First-principles data

A neutral missing Rh atom (V_Rh) in Pt₂Rh (I4/mmm) (27-atom cell, Pt-rich) was studied in r2SCAN+D3(BJ), where its defect formation energy equals 0.80 eV.
Within revPBE0, AsCdPSn (I2₁2₁2₁) is found to have a calculated band gap of 1.35 eV.
Sn replacing Ga (Sn_Ga) in Ga₂MnO₈W (Cmmm) (1 in 8) was studied in r2SCAN meta-GGA, where its lattice constant a equals 6.362 Å, its lattice constant b equals 6.634 Å, its lattice constant c equals 5.884 Å, its mean distance from the doped site to its 6 nearest neighbours equals 2.038 Å and its change in volume per atom equals 1.644 %.
Al₄Cu₄Ta₃W (Cm) was studied in HSE06 hybrid DFT, where its energy of formation equals -0.23 eV/atom.
A neutral native Ni interstitial (Niᵢ) in GaNi₅Se₈ (I4̄m2) (28-atom cell, from the pure elements) was studied in DFT (PBEsol), where its defect formation energy equals 0.44 eV.
A (100)-oriented film of InScSr (about 7 Å thick (on the ordered crystal's own axes), with Al for the outermost In) was studied in HSEsol, where its work function equals 3.34 eV.
Within r2SCAN meta-GGA, Co replacing Ni (Co_Ni) in NiSi₃Sr₂ (Pmm2) (1 in 4) is found to have a density of states within about 0.4 eV of the Fermi level of 0.414 states/eV per atom.
Within OFR2, AgAuCs₂F₆ (I4/mmm) is found to have a hole mass (harmonic mean over directions) of 1.233 m_e.
YCo2BGe (I4mm) was studied in HSE06 hybrid DFT, where its calculated band gap equals 0.00 eV.
A neutral missing Se atom (V_Se) (site 1 of 2) in Hg₄SSe₂Te (P1) (32-atom cell) was studied in MS1, where its calculated widest gap near the Fermi level equals 0.223 eV and its calculated gap between filled and empty levels equals 0.223 eV.
Ti replacing Nb (Ti_Nb) (site 2 of 5) in CCrN₅Nb₅ (Pm) (1 in 10) was studied in PBEsol+DMFT (remark: not the ground state), where its largest lasting moment of a d shell in the paramagnet equals 2.987 μB and its largest instantaneous moment of a d shell equals 3.251 μB.
A neutral In antisite on the Ga site (In_Ga) (site 3 of 5) in Ga₅InPSb₅ (P3m1) (36-atom cell, from the pure elements) was studied in HSE06 hybrid DFT (remark: doubtful: it includes the strain energy of another functional's geometry), where its defect formation energy equals 0.31 eV.
Within TASK, Re substituting for Sc in 2H-ScCuO2 (P63/mmc) (12.5% Re) is found to have a net spin moment of the cell of 2 μB and a largest spin moment on one atom of 1.738 μB.
Within r2SCAN+D3(BJ), bismuth selenoiodide (BiSeI) (Pnma) (remark: doubtful: it includes the strain energy of another functional's geometry) is found to have an energy of formation of -0.61 eV/atom. Experimentally, it has a formation enthalpy of -27.2 kcal/mol (vapour pressure measurement).
Within r2SCAN meta-GGA, CNbSnV(112̄0) (P6̄m2) (4.7 Å film) is found to have a work function of 3.93 eV.
Ba substituting for Sr (14-fold site) in Sr3Ag2 (R-3) (5.56% Ba) was studied in r2SCAN meta-GGA, where its density of states within about 0.4 eV of the Fermi level equals 0.739 states/eV per atom.